DFT results

aluminum chloride (AlCl3) (space group C2/m) / GW (G0W0@PBE) / computed smallest direct gap: 7.943 eV
InGaAlSb3 (space group P3m1) / DFT (PBEsol) (remark: without LO-TO splitting) / highest phonon wavenumber at q = 0 (without LO–TO splitting): 312 cm⁻¹
Mn$_{2}$IrCu (space group C2/m, #12), using the Mn$_{2}$IrPd cell parameters / r2SCAN+rVV10 / magnetic moment: 0.00 Bohr magnetons per atom
PtNi$_{3}$Ge$_{2}$Si$_{2}$ (space group Pm, #6), +4.5% isotropic strain within the (001) plane / DFT (PBEsol) / cell length a: 5.560 Å / lattice constant b: 3.611 Å / length of lattice vector c: 5.490 Å / theoretical density: 8.626 g/cm³ / mean nearest-neighbour (NN) spacing: 2.343 Å / distance from silicon to the closest atom in its first coordination shell: 2.253 Å
VPt2Si3 (space group Pmc21) / TPSS / computed band gap E$_{g}$: 0.00 eV
Sr2Hf2SiCl5 (space group Immm), -0.5% biaxial strain in the (010) plane / DFT (PBEsol) / computed band gap E$_{g}$: 0.00 eV
MnCoS$_{2}$ (space group R-3m, #166) / PET-OMat-S (machine-learned potential) / Hill shear modulus: 42.21 GPa / Hill-averaged Young's modulus: 107.6 GPa / elastic stiffness c11: 145.8 GPa / elastic stiffness c12: 53.41 GPa / elastic stiffness c13: 44.07 GPa / elastic stiffness c33: 140.5 GPa
CsKHCl (space group P4mm, #99), +1.2% axial strain in the [001] direction / optB88-vdW / average volume per atom: 33.3 Å³/atom